C2 Mn10 N3 (I4$_1$md) was studied in r²SCAN+rVV10, where its maximum atomic magnetic moment μ$_{max}$ equals 3.27 μB, its volume magnetization μ$_{0M}$ equals 0.26 T, its absolute spin polarisation at the Fermi level equals 5 % and its energy change from FM to the most stable non-FM ordering equals -107.1 meV per magnetic atom.
Within DFT (r2SCAN), Fe1 Ru4 Sc3 (P4/mmm) is found to have a maximum atomic magnetic moment μ$_{max}$ of 3.25 μB, a volume magnetization μ$_{0M}$ of 0.00 T, an absolute spin polarisation at the Fermi level of 0.00 % and an energy change from FM to the most stable non-FM ordering of -58 meV per magnetic atom.
Within DFT (PBEsol), B2 Mn1 Nb2 (P4/mbm) (remark: the magnetic order is undecided) is found to have a maximum atomic magnetic moment μ$_{max}$ of 0.46 μB, a volume magnetization μ$_{0M}$ of 0.09 T, an absolute spin polarisation at the Fermi level of 30 % and an energy change from FM to the most stable non-FM ordering of 1 meV per magnetic atom.
Within DFT (r2SCAN), Y$_2$Mo$_2$O$_7$ pyrochlore is found to have a maximum atomic magnetic moment μ$_{max}$ of 1.14 μB, a volume magnetization μ$_{0M}$ of 0.34 T, an absolute spin polarisation at the Fermi level of 100 % and an energy change from FM to the most stable non-FM ordering of 30.3 meV per magnetic atom.
Within r²SCAN+rVV10, Bi2 Hf1 Mn1 S6 (Pbcn) is found to have a maximum atomic magnetic moment μ$_{max}$ of 4.28 μB, a volume magnetization μ$_{0M}$ of 0.00 T and an energy change from FM to the most stable non-FM ordering of -7 meV per magnetic atom.
Within r²SCAN+rVV10, Bi1 Nb1 Sb2 Te6 (P312) (remark: the magnetic order is undecided) is found to have a maximum atomic magnetic moment μ$_{max}$ of 0.07 μB, a volume magnetization μ$_{0M}$ of 0.00 T, an absolute spin polarisation at the Fermi level of 18 % and an energy change from FM to the most stable non-FM ordering of 0.0 meV per magnetic atom.
Ca1 Co1 Ni2 (R$\bar{3}$m) was studied in DFT (r2SCAN), where its maximum atomic magnetic moment μ$_{max}$ equals 1.99 μB, its volume magnetization μ$_{0M}$ equals 0.52 T, its absolute spin polarisation at the Fermi level equals 67 % and its energy change from FM to the most stable non-FM ordering equals 23 meV per magnetic atom.
Au1 Sb5 Ti3 (P6$_3$/mcm) was studied in r²SCAN+rVV10 (remark: the magnetic order is undecided), where its maximum atomic magnetic moment μ$_{max}$ equals 0.22 μB, its volume magnetization μ$_{0M}$ equals 0.04 T, its absolute spin polarisation at the Fermi level equals 11 % and its energy change from FM to the most stable non-FM ordering equals 1 meV per magnetic atom.
Within DFT (r2SCAN), Cr1 Ge3 (Pmma) is found to have a maximum atomic magnetic moment μ$_{max}$ of 2.74 μB, a volume magnetization μ$_{0M}$ of 0.00 T and an absolute spin polarisation at the Fermi level of 0.00 %.
Within DFT (PBEsol), Al1 Fe2 (P$\bar{3}$m1) is found to have a maximum atomic magnetic moment μ$_{max}$ of 2.10 μB, a volume magnetization μ$_{0M}$ of 1.36 T, an absolute spin polarisation at the Fermi level of 15 % and an energy change from FM to the most stable non-FM ordering of 75 meV per magnetic atom.
Within hybrid DFT (HSE06), Cs2NiFeO4 (P2221) is found to have a maximum atomic magnetic moment μ$_{max}$ of 3.69 μB, a volume magnetization μ$_{0M}$ of 0.00 T and an energy change from FM to the most stable non-FM ordering of -312 meV per magnetic atom.
Within DFT (r2SCAN), Ga1 Mn1 (Pmma) is found to have a maximum atomic magnetic moment μ$_{max}$ of 3.52 μB, a volume magnetization μ$_{0M}$ of 0.00 T, an absolute spin polarisation at the Fermi level of 0.00 % and an energy change from FM to the most stable non-FM ordering of -60 meV per magnetic atom. When Ga1 Mn1 (L1_0, P4/mmm) is measured, the saturation magnetisation is 0.78 T.